DFT results

K2TeI4 in I4/mmm, No. 139 by PBEsol+D3 => calculated maximum gap around the Fermi energy 1.175 eV, calculated HOMO-LUMO gap 1.175 eV
Y2Pt6Al, (001)-oriented slab, ≈12-Å-thick layer with the outermost Pt substituted by Au, indices in the ordered crystal's lattice basis by PBEsol (remark: doubtful) => mean density of states in a window of roughly ±0.2 eV centred on E_F 0.486 states/eV per atom